r²SCAN on HSE06 geometries predicts that a palladium-on-zirconium substitution in monoclinic ZrO2 (P21/c, no. 14) (charge -3, spin 1/2, about C1 symmetry, nucleus: Zr with 7 O at 2.06 to 2.32 Å, 2.93 Å from the atom with the most spin) (remark: not checked against measurements) has an e²qQ/h (⁹¹Zr) of 18.4 MHz.